DFT results

compound	case	functional	remark	Mo character at the bottom of the conduction band [%]	minority-minus-majority spin splitting of the conduction band minimum (CBM) [eV]
Zn2SnO4 (P4122) containing 7.7×10²⁰ cm⁻³ substitutional Mo on Zn sites (3.12% site fraction)	periodically repeated neutral dopants, site with 6 O neighbors, r2SCAN lattice constants of the pristine host, no SOC	TASK on r²SCAN geometries	not checked against measurements	0.7	0.025